rhombohedral C1 Sc2 Sn1 [R-3m, #166]
functional: r²SCAN
plasma frequency: 4.80 eV
RMS Fermi velocity: 6.48 ×10⁵ m/s
ρλ: 17.8 ×10⁻¹⁶ Ω m²
minimum plasma frequency: 1.95 eV
maximum plasma frequency: 5.71 eV
figure of merit ρλ along the optimal transport axis: 13.5 ×10⁻¹⁶ Ω m²

hexagonal Mg6 Sc2 Y1 [P6/mmm, #191]
functional: r²SCAN
plasma frequency: 4.20 eV
RMS Fermi velocity: 4.66 ×10⁵ m/s
ρλ: 14.1 ×10⁻¹⁶ Ω m²
minimum plasma frequency: 3.63 eV
maximum plasma frequency: 5.16 eV
figure of merit ρλ along the optimal transport axis: 9.07 ×10⁻¹⁶ Ω m²